{"formula": "amorphous In-Ga mixed oxide with a molar In-to-Ga ratio of 3:1", "case": "O atom (neighbours Ga at 1.92 Å (which has 5 O), In at 2.11 Å (6 O), In at 2.14 Å (6 O), In at 2.63 Å (6 O); 2.02 Å from the defect) at an O vacancy (charge +1; the missing O was bonded to 3 In and 1 Ga; nearest metals Ga at 1.7 Å, In at 1.9 Å, In at 2.4 Å, In at 3.2 Å and Ga at 3.4 Å)", "xc": "HSE06 on r²SCAN geometries", "remark": "not checked against measurements; a learned potential made the glass; it may ionize in a larger cell; this form is never the stable one in HSE06", "isotropic ¹⁷O hyperfine constant a_iso [MHz]": -47.3, "smallest-magnitude principal value of the ¹⁷O hyperfine tensor [MHz]": -40.0, "intermediate-magnitude principal value of the ¹⁷O hyperfine tensor [MHz]": -40.2, "largest-magnitude ¹⁷O A-tensor principal component [MHz]": -61.7}
{"formula": "GaN(10-10), with one F on each top Ga and one H on each top N", "case": "surface Ga atom (bonded to 4 N; 2.5 Å below the surface's top heavy atom; one of 6 alike)", "xc": "PBEsol ΔSCF on r²SCAN+rVV10 geometries", "remark": "its lab check passed, but had no case like this; its calibration, in a metal, may not carry over", "Ga 2p3/2 BE (vs. E_vac, one-point calibration to experiment) [eV]": 1123.72}
{"formula": "(Sr, Sn)-codoped w-AlN with Sr on 8.33% and Sn on 8.33% of cation sites", "case": "0 GPa, Al40Sr4Sn4N48 quasirandom supercell, single configuration", "xc": "DFT (r2SCAN)", "remark": "the same calculation in r2SCAN+rVV10 missed its lab check", "kt² [%]": 4.9}
{"formula": "transition state of the gas-phase ligand exchange Mo(N(CH3)2)4 + SiH2Cl2 → Mo(N(CH3)2)3Cl + SiH2ClN(CH3)2", "case": "on the singlet surface", "xc": "ωB97X-D3(BJ)", "breaking Mo–N bond length [angstrom]": 1.99, "Mo-N Mayer bond order (breaking bond)": 0.80, "breaking Si–Cl bond length [angstrom]": 2.06, "Si-Cl Mayer bond order (breaking bond)": 1.06, "length of the forming Mo–Cl bond [angstrom]": 3.06, "Mayer bond index for the forming Mo-Cl bond": 0.19}
{"formula": "isolated neutral O–Se atom pair", "case": "lowest state found, V(r)/(Z_1Z_2e²/4πε_0r)", "xc": "scalar-relativistic r²SCAN", "remark": "not checked against measurements", "Coulomb screening factor for atoms 0.45 Å apart": 0.0877, "Coulomb screening factor for atoms 0.5 Å apart": 0.0715, "Coulomb screening factor for atoms 0.6 Å apart": 0.0492, "Coulomb screening factor for atoms 0.7 Å apart": 0.0346, "Coulomb screening factor for atoms 0.8 Å apart": 0.0233, "Coulomb screening factor for atoms 0.9 Å apart": 0.0148}
{"formula": "electron-impact ion-pair formation from gas-phase ScCl2I giving ScClI⁺ and Cl⁻", "xc": "r²SCAN-D4//ωB97X-D3(BJ)", "remark": "not checked against measurements", "thermochemical reaction threshold ΔE(0 K) [eV]": 8.52}
{"formula": "zinc-blende InAs", "sg": "F-43m", "case": "Zn on In's site, charge -1, no free-carrier scattering, 1e20 defects/cm³", "xc": "r²SCAN + T-matrix and Boltzmann transport", "remark": "this method missed its lab check on dopants that give free carriers; the change in the bonds probably reaches beyond the atoms calculated; the host's gap nearly or wholly closes in this functional", "lattice thermal conductivity κ_L at 300 K in the mass-only approximation for defect scattering [W/(m·K)]": 21.6}
{"formula": "Ru(0001) with a quarter monolayer of atomic oxygen adsorbed at hcp hollows in a (2×2) arrangement", "case": "Ru atom (bonded to 10 C) of intact adsorbed (benzene)(1,3-cyclohexadiene)ruthenium, adsorbate coverage of 0.99 per nm²", "xc": "r²SCAN+rVV10", "distance from Ru to its nearest bonded C neighbour [angstrom]": 2.11, "maximum Ru–C bond length [angstrom]": 2.25, "height above the topmost non-hydrogen atom of the adsorbate-free surface [angstrom]": 3.1}